Calculated properties

| Formula | Symmetry | Functional | Result |
|---|---|---|---|
| monoclinic MnGe₂Cl₆ | #12 | HSE06 | theoretical least direct gap 3.94 eV |
| monoclinic LaAgP₄O₁₂ | #14 | r2SCAN | electron density of states mass 0.64 m_e; effective density of conduction states at 300 K 1.3e+19 per cm³; distance to the next conduction band 0.38 eV; hole density of states mass 25 m_e; effective density of valence states at 300 K 3.2e+21 per cm³; distance to the next valence band 0.00 eV |
| monoclinic calcium manganese zirconium oxide Ca₂MnZrO₆ | #14 | r²SCAN+U | largest spin moment within a sphere 2.60 μB; mean spin splitting in the top 1 eV of filled states 0.022 eV; mean spin splitting in the bottom 1 eV of empty states 0.017 eV; best other order less best altermagnet 0.1 meV per magnetic atom |
| Ni2RhPt | I-4m2 | r2SCAN | interband ε2 (0.5 eV) 109; interband ε2 (0.75 eV) 81; interband ε2 (1 eV) 61; interband ε2 (1.25 eV) 56; interband ε2 (1.5 eV) 43; interband ε2 (2 eV) 29 |
| monoclinic Ge(BF₄)₂ | #5 | HSE06 | theoretical least direct gap 7.34 eV; theoretical band gap with spin-orbit coupling 7.28 eV |
| monoclinic bismuth manganese oxide Bi₃MnO₇ | #6 | r²SCAN+U | bulk over shear modulus 1.85; longitudinal sound speed 4.28 km/s; transverse sound speed 2.40 km/s; mean sound speed 2.67 km/s; Debye temperature 331 K; minimum lattice thermal conductivity 0.87 W/(m K) |
| monoclinic Y₆AsTe₃Se₂ | #12 | r²SCAN+rVV10 | band centre from the Fermi level (filled shells, Te 5s) -12.64 eV; electrons per atom (filled shells, Te 5p) 4.6; band centre from the Fermi level (filled shells, Te 5p) -4.24 eV; electrons per atom (filled shells, Se 4p) 4.6; band centre from the Fermi level (filled shells, Se 4p) -5.32 eV |
| Na4In3GaO8 | R-3m | r2SCAN | electron mass (in the ab plane) 0.29 m_e; electron mass (along c) 0.37 m_e |
| monoclinic Sr-Au-Zn compound SrAu₁₁Zn | #12 | r2SCAN | unscreened plasma energy of free electrons 5.51 eV; least unscreened plasma energy over polarisations 4.90 eV; plasmonic quality −ε1/ε2 at 633 nm 1.2; sunlight absorbed by an opaque piece 29 %; daylight through a 10 nm film 39 %; width of hyperbolic range 0.00 eV |
| orthorhombic chromium tin selenide CrSn₂Se₄ | #55 | r2SCAN | formation energy -0.51 eV per atom |
| orthorhombic La-Pt-Au compound La₂PtAu | #38 | r2SCAN | interband ε2 (3 eV) 11; interband ε2 (5 eV) 6.7 |
| tetragonal V-Ni-Rh compound V₄NiRh₄ | #139 | r2SCAN | log moment slope with log volume 12.6; hydrostatic bulk modulus 215 GPa |